DFT results

hexagonal Zr5Sb4 (P6_3/mcm); PBEsol, Reuss's bound at 300 K; Reuss bulk modulus at 300 K by PBEsol 113.5 GPa
trigonal Rb6Na2Sb2S9 (P-3m1); r2SCAN meta-GGA; density 2.44 g/cm³; energy above competing phases 176 meV/atom; cohesive energy 2.95 eV/atom
perovskite sodium magnesium trifluoride (Pnma); r2SCAN, of the electrons alone, at long wavelengths; refractive index 1.379; birefringence 0.001 [lab value: refractive index 1.364 (neighborite, at 589 nm, mean index), size of the birefringence 0.003 (neighborite, at 589 nm)]
Ti2PTe2 (R-3m); optB86b-vdW; volume 21.7 Å³ per atom
monoclinic KNa2Li2Bi4 (Cm); r2SCAN+rVV10; width of the hyperbolic range of photon energy 0.59 eV; chroma C* 4; lightness L* 68; redness a* 3; yellowness b* 3; least plasma energy over polarisations 1.00 eV
rhombohedral magnesium zirconium trioxide (R3c); DD-r2SCANH with spin-orbit coupling; calculated band gap 7.60 eV
trigonal CsAg2HS2 (P3m1); r2SCAN with independent particles and r2SCAN's gap; electronic permittivity by independent particles 5.71; spread of the onset of absorption between polarisations 1.41 eV
SeO2 (P42/mbc), gap: HSE06, wavelength: 589, thickness: 500; r2SCAN+rVV10 with independent particles and HSE06's gap; spread of the onset of absorption between polarisations 0.10 eV; absorption coefficient at 589 nm 0.00 per μm; electronic permittivity by independent particles 3.93; Abbe number 29.6
hexagonal La2Th (P6_3mc); r2SCAN meta-GGA; density 7.99 g/cm³; cohesive energy 4.60 eV/atom; states at Fermi level 1.23 per eV per atom
monoclinic IrSi2As3 (P2_1/m); r2SCAN meta-GGA; bulk modulus 114 GPa
KAlTiO4 (Pnn2); DFT (PBEsol); volume 16.0 Å³ per atom
rhombohedral Ag2YBiS4 (R-3m); r2SCAN meta-GGA; energy of formation -0.92 eV per atom
Ca3IrCl3 (Pm-3m); HSE06 hybrid DFT; calculated least direct gap 2.49 eV
cubic BaSrHfSnO6 (F-43m); a calculation of effective masses (r2SCAN on HSE06's structure, without spin-orbit coupling); hole mass in the lightest direction 1.98 mₑ; hole mass in the heaviest direction 1.98 mₑ; holes' distance to the next band at their edge 0.00 eV; electrons' least distance to the next band, among the states near their edge 0.60 eV; holes' least distance to the next band, among the states near their edge 0.00 eV
monoclinic LiCrTiS4 (P2/m); HSE06 hybrid DFT; calculated band gap 0.96 eV
rhombohedral Cs2AgGaF6 (R-3m); HSE06 hybrid DFT; calculated least direct gap 4.96 eV